Calculated properties

With r²SCAN, we obtain for the (102) face of CrMn$_{7}$Si$_{2}$B$_{3}$ in Pmmn, orthorhombic (remark: on (102), next to Mn, at a higher saddle than the lowest, with the bond at 1.20 Å) a DFT-r2SCAN transition-state energy for bond cleavage in N$_{2}$ of 0.31 eV.
With r²SCAN, we obtain for the (001) surface of RbTiO3 in P-1 an ionization potential of 4.36 eV.
Calculations on LiGdHg$_{7}$Cd$_{7}$Te$_{8}$Se$_{8}$ in P1, triclinic with HSEsol yield a formation energy per atom of -0.58 eV/atom.
Calculations on Na$_{19}$Ag$_{4}$InGe$_{8}$Se$_{28}$ in P$\bar{1}$, triclinic with HSEsol yield an atomic volume of 25.4 A^3/atom.
Calculations on the (131) face of intermetallic Co$_{4}$Ni$_{4}$PtAl in Cmmm, orthorhombic with r²SCAN yield a surface energy γ of 2.23 J/m^2.
With r²SCAN, we obtain for TiGe in Cmcm an atomic volume of 16.0 A^3/atom.
Calculations on the (001) face of intermetallic Ba$_{2}$Sc$_{8}$Mg$_{3}$Ir$_{5}$ in I4/mmm, tetragonal with r²SCAN yield a surface energy γ of 0.18 J/m^2.
With band alignment in G0W0 (on r²SCAN's bands), we obtain for the (0001) face of gallium aluminum sulfide (Ga$_{2}$AlS$_{4}$) in R$\bar{3}$m, rhombohedral a G₀W₀ ionisation potential (IP) of 8.62 eV and an EA (G0W0, most stable surface) of 5.56 eV.